Formula; Symmetry; System; Functional; Remark; Result
Bi2FeAlO6; P4/mmm; -; AM05; -; "N(E) within ~0.2 eV of EF 0.407 states/eV per atom; spin polarisation near the Fermi level -79.23 %; largest on-site spin moment 1.551 Bohr magnetons"
Pr2ZnSi; P4/mmm; -; LDA; doubtful; N(E) within ~0.2 eV of EF 5.404 states/eV per atom
YPd4Cu2Si; #166; ε_biax = -1.5% in the (0001) plane; WC; -; N(E) within ~0.2 eV of EF 0.460 states/eV per atom
RuPt; #51; -; LAK; -; "N(E) within ~0.2 eV of EF 1.510 states/eV per atom; Fermi-surface average of vF 3.108 10⁵ m/s"
Ni3Rh3Al2; #47; -; LDA; -; "N(E) within ~0.2 eV of EF 1.051 states/eV per atom; spin polarisation near the Fermi level -1.72 %; largest on-site spin moment 0.110 Bohr magnetons"
MoIr2; P6/mmm; -; LDA; -; "N(E) within ~0.2 eV of EF 0.945 states/eV per atom; Fermi-surface average of vF 5.285 10⁵ m/s"
Be2Hf; #191; -; GW (G₀W₀@PBEsol); -; "N(E) within ~0.2 eV of EF 0.513 states/eV per atom; Fermi-surface average of vF 5.352 10⁵ m/s"
MnFe2MgN; #123; under biaxial strain of +2% in the (001) plane, other dimensions fixed; WC; -; "N(E) within ~0.2 eV of EF 0.814 states/eV per atom; spin polarisation near the Fermi level -37.27 %; largest on-site spin moment 1.583 Bohr magnetons"